formula	space group	method	remark	net magnetic moment μ [μ_B/atom]
Au$_{2}$(SeO$_{3}$)$_{2}$(SeO$_{4}$)	Cmc2$_{1}$, orthorhombic	r²SCAN+rVV10	-	0.00
strontium lanthanum hydride SrLaH$_{5}$	I4$_{1}$md, tetragonal	r²SCAN	-	0.00
lanthanum iron silicide LaFeSi	P4/nmm, tetragonal	r²SCAN	-	0.00
thallium praseodymium telluride TlPrTe$_{4}$	P4/nbm, tetragonal	r²SCAN	4f moments left out	0.00
YRe$_{2}$SiC	Cmcm, orthorhombic	r²SCAN+rVV10	-	0.00
lanthanum bismuth oxide La$_{9}$Bi$_{5}$O$_{5}$	P4/n, tetragonal	r²SCAN+rVV10	-	0.00
intermetallic Y$_{3}$Mg$_{2}$Pd$_{3}$	P6$_{3}$/mcm, hexagonal	r²SCAN	-	0.00
Ga$_{7}$Sb(BF$_{4}$)$_{8}$	I$\bar{4}$2m, tetragonal	r²SCAN	-	0.00
lanthanum zirconium oxide pyrochlore	-	HSE06	-	0.00
titanium platinum nitride Ti$_{3}$PtN	R$\bar{3}$c, rhombohedral	r²SCAN	-	0.00
Ag$_{4}$Cu$_{8}$RhP$_{3}$S$_{16}$	Cm, monoclinic	r²SCAN	-	0.00
intermetallic SrMgGa$_{4}$	P$\bar{6}$m2, hexagonal	r²SCAN	-	0.00
delafossite YCuO2	R-3m	r²SCAN+rVV10	-	0.00
CsCl-type MgAg	-	r²SCAN	-	0.00
KNa$_{2}$BaFeTi$_{3}$Si$_{4}$O$_{18}$	P1, triclinic	r²SCAN+U	-	0.00
Ac7Rh5	Cmcm	r²SCAN	-	0.00
intermetallic Cu$_{10}$Sn$_{3}$	P6$_{3}$/m, hexagonal	PBEsol	-	0.00
magnesium iron germanide MgFe$_{47}$Ge$_{16}$	I4/mmm, tetragonal	r²SCAN	-	1.92
Zn32Ta15NbO72	P3	r²SCAN	-	0.00
NdMoBO6	P21/c	r²SCAN	4f moments left out	0.00
Sc5HfO2N4	C2/m	r²SCAN	-	0.00
Cu$_{2}$HgGeTe$_{2}$S$_{2}$	C2, monoclinic	r²SCAN	-	0.00
strontium cobalt oxide SrCo$_{2}$O$_{4}$	Pmmn, orthorhombic	r²SCAN	-	0.00
intermetallic La$_{3}$Mg$_{7}$In$_{4}$	Immm, orthorhombic	r²SCAN	-	0.00
ordered RhIn$_{0.5}$Al$_{0.5}$	P4/mmm, tetragonal	r²SCAN	-	0.00
AuIn$_{32}$As$_{7}$P$_{24}$	Cmm2, orthorhombic	r²SCAN+rVV10	-	0.00
Pb3TiO5	P1	r²SCAN	-	0.00
cesium magnesium fluoride Cs$_{2}$MgF$_{4}$	I4/mmm, tetragonal	r²SCAN	-	0.00
tantalum boride Ta$_{3}$B$_{2}$	P4/mbm, tetragonal	PBEsol	-	0.00
silver tantalum oxide AgTa$_{3}$O$_{8}$	P2$_{1}$/c, monoclinic	r²SCAN	-	0.00
1T-titanium(IV) selenide	-	vdW-DF-cx	-	0.00
intermetallic YNi$_{4}$In$_{6}$	I$\bar{4}$2m, tetragonal	r²SCAN	-	0.00